[HSE06 on r²SCAN geometries] amorphous In-Ga-Zn oxide (In:Ga:Zn = 2:1:2), Ga atom (bonded to 4 O at 1.81 to 1.89 Å), defect-free, quenched sample 1 (remark: such values missed their lab check; a learned potential made the glass): ⁷¹Ga C_Q = 12.9 MHz
[LAK on r²SCAN geometries] amorphous InGaZnO4 (cooled at 270 K/ps), Ga atom (bonded to 5 O at 1.90 to 2.02 Å), defect-free, quenched sample 6 (remark: such values missed their lab check; a learned potential made the glass): ⁷¹Ga C_Q = 18.4 MHz
[r2SCAN] amorphous Ga₂O₃ (a-Ga₂O₃), Ga atom (bonded to 4 O; 3.90 Å from the defect) at interstitial H (charge -1; as a hydroxyl; nearest metals Ga at 2.4 Å, Ga at 2.5 Å, Ga at 2.5 Å, Ga at 2.6 Å and Ga at 2.9 Å) (remark: such values missed their lab check; a learned potential made the glass; metals trap two of the electrons, and in HSE06 such forms are almost never as stable as charge +1): ⁷¹Ga C_Q = 32.7 MHz, ηQ = 0.18
[HSE06 on r²SCAN geometries] amorphous Ga-Zn mixed oxide with a molar Ga-to-Zn ratio of 1:1, Ga atom (bonded to 4 O; 2.85 Å from the defect) at interstitial H (charge -1; as a hydroxyl; nearest metals Ga at 2.4 Å, Ga at 2.5 Å, Zn at 2.5 Å, Ga at 2.7 Å and Ga at 2.9 Å) (remark: such values missed their lab check; a learned potential made the glass; metals trap two of the electrons, and in HSE06 such forms are almost never as stable as charge +1; includes a lasting rearrangement of the glass): ⁷¹Ga C_Q = 16.4 MHz
[LAK on r²SCAN geometries] amorphous InGaZnO_x (In/Ga/Zn molar ratio 1/3/6), Ga atom (neighbours O at 1.84, 1.90 and 1.91 Å; H at 1.56 Å; nearest metal Zn at 2.91 Å; 1.56 Å from the defect) at an O vacancy holding one H (charge +1; as H on metal; the missing O was bonded to 1 In, 1 Ga and 1 Zn; nearest metals Ga at 2.0 Å, Zn at 2.3 Å, In at 2.7 Å, Zn at 3.3 Å and Zn at 3.5 Å) (remark: such values missed their lab check; a learned potential made the glass; includes a lasting rearrangement of the glass): ⁷¹Ga C_Q = -27.9 MHz, ηQ = 0.78
[LAK on r²SCAN geometries] amorphous Ga-Zn mixed oxide with a molar Ga-to-Zn ratio of 1:2, Ga atom (bonded to 4 O; 3.80 Å from the defect) (the lower in coupling of 2 such) at an O vacancy holding one H (charge -1; as H on metal; the missing O was bonded to 4 Zn; nearest metals Zn at 1.6 Å, Zn at 1.8 Å, Zn at 1.9 Å, Zn at 2.1 Å and Zn at 2.9 Å) (remark: such values missed their lab check; a learned potential made the glass; it may ionize in a larger cell; metals trap two of the electrons, and in HSE06 such forms are almost never as stable as charge +1): ⁷¹Ga C_Q = -11.2 MHz
[LAK on r²SCAN geometries] amorphous InGaZnO_x (In/Ga/Zn molar ratio 1/2/1), Ga atom (bonded to 5 O; 2.72 Å from the defect) at an O vacancy holding two H (charge +2; as one H on metal and a hydroxyl; the missing O was bonded to 1 In, 2 Ga and 1 Zn; nearest metals Zn at 1.8 Å, In at 2.0 Å, Ga at 2.4 Å, Ga at 2.8 Å and Ga at 3.2 Å) (remark: such values missed their lab check; a learned potential made the glass; includes a lasting rearrangement of the glass): ⁷¹Ga C_Q = 16.0 MHz
[r2SCAN] amorphous InGaZnO_x (In/Ga/Zn molar ratio 4/2/3), Ga atom (bonded to 5 O; 2.95 Å from the defect) at an O vacancy holding two H (charge 0; as two H on metals; the missing O was bonded to 3 In and 1 Zn; nearest metals Zn at 2.1 Å, In at 2.2 Å, In at 2.3 Å, In at 2.5 Å and Zn at 3.1 Å) (remark: such values missed their lab check; a learned potential made the glass): ⁷¹Ga C_Q = 13.1 MHz, ηQ = 0.28
[r2SCAN] amorphous Ga-Zn mixed oxide with a molar Ga-to-Zn ratio of 5:1, Ga atom (bonded to 4 O; 3.85 Å from the defect) at an O vacancy holding one H (charge +1; as H on metal; the missing O was bonded to 3 Ga; nearest metals Ga at 1.8 Å, Ga at 2.2 Å, Ga at 2.4 Å, Ga at 3.3 Å and Ga at 3.5 Å) (remark: such values missed their lab check; a learned potential made the glass): ⁷¹Ga C_Q = 22.2 MHz, ηQ = 0.74
[r²SCAN with semicore states] amorphous InGaZnO_x (In/Ga/Zn molar ratio 5/1/3), Ga atom (bonded to 4 O at 1.85 to 1.93 Å), quenched sample no. 2, free of defects (remark: such values missed their lab check; a learned potential made the glass): ⁷¹Ga C_Q = -11.5 MHz
[HSE06 on r²SCAN geometries] amorphous In-Ga-Zn oxide (In:Ga:Zn = 2:3:1), Ga atom (bonded to 4 O; 2.63 Å from the defect) at interstitial H (charge -1; as a hydroxyl; nearest metals Zn at 2.5 Å, Ga at 2.6 Å, In at 2.8 Å, In at 2.9 Å and In at 3.0 Å) (remark: such values missed their lab check; a learned potential made the glass; metals trap two of the electrons, and in HSE06 such forms are almost never as stable as charge +1; includes a lasting rearrangement of the glass; the sign means little, as η is near 1): ⁷¹Ga C_Q = -20.9 MHz
[HSE06 on r²SCAN geometries] amorphous InGaZnO_x (In/Ga/Zn molar ratio 1/3/2), Ga atom (bonded to 4 O at 1.83 to 1.86 Å), quenched sample no. 5, free of defects (remark: such values missed their lab check; a learned potential made the glass): ⁷¹Ga C_Q = -11.2 MHz
[r²SCAN with semicore states] amorphous In-Ga mixed oxide with a molar In-to-Ga ratio of 1:1, Ga atom (bonded to 4 O at 1.84 to 1.89 Å) (the higher in coupling of 2 such), quenched sample no. 4, free of defects (remark: such values missed their lab check; a learned potential made the glass): ⁷¹Ga C_Q = 15.5 MHz
[HSE06 on r²SCAN geometries] amorphous In-Ga mixed oxide with a molar In-to-Ga ratio of 1:2, Ga atom (bonded to 4 O; 3.30 Å from the defect) (the lower in coupling of 2 such) at an O vacancy (charge +2; the missing O was bonded to 4 Ga; nearest metals Ga at 2.1 Å, Ga at 2.1 Å, Ga at 2.1 Å, Ga at 2.2 Å and Ga at 3.3 Å) (remark: such values missed their lab check; a learned potential made the glass): ⁷¹Ga C_Q = -17.0 MHz
[r2SCAN] amorphous In-Ga-Zn oxide (In:Ga:Zn = 3:1:1), Ga atom (bonded to 4 O; 3.40 Å from the defect) at an O vacancy (charge 0; the missing O was bonded to 3 In and 1 Ga; nearest metals In at 2.1 Å, In at 2.1 Å, Ga at 2.2 Å, In at 2.4 Å and In at 2.6 Å) (remark: such values missed their lab check; a learned potential made the glass; it may ionize in a larger cell): ⁷¹Ga C_Q = 34.6 MHz, ηQ = 0.41
[r²SCAN with semicore states] amorphous In-Ga-Zn oxide (In:Ga:Zn = 4:1:1), Ga atom (bonded to 4 O at 1.81 to 1.88 Å) (the higher in coupling of 2 such), defect-free, quenched sample 2 (remark: such values missed their lab check; a learned potential made the glass): ⁷¹Ga C_Q = 15.5 MHz
[r2SCAN] amorphous InGaZnO_x (In/Ga/Zn molar ratio 1/1/2), Ga atom (neighbours O at 1.85, 1.87 and 1.88 Å; H at 1.61 Å; nearest metal Zn at 2.85 Å; 1.61 Å from the defect) at an O vacancy holding one H (charge -1; as H on metal; the missing O was bonded to 1 Ga and 2 Zn; nearest metals Zn at 1.6 Å, Zn at 1.9 Å, Ga at 2.0 Å, Zn at 2.9 Å and Ga at 3.3 Å) (remark: such values missed their lab check; a learned potential made the glass; it may ionize in a larger cell; metals trap two of the electrons, and in HSE06 such forms are almost never as stable as charge +1): ⁷¹Ga C_Q = -3.8 MHz, ηQ = 0.50